First-principles data

Compound & Space group & Case & Theory & Remark & Result \\
\hline
tetragonal ordered In₀.₂₅Ga₀.₇₅(100) surface & I4/mmm, No. 139 & t_film = 8.1 Å & HISS & doubtful & density of states within about 0.2 eV of the Fermi energy 0.276 states/eV per atom \\
trigonal Li₂TeF₆(101̄1) surface & P3̄1m, No. 162 & t_film = 9.6 Å & HSE & - & EA 2.6 eV \\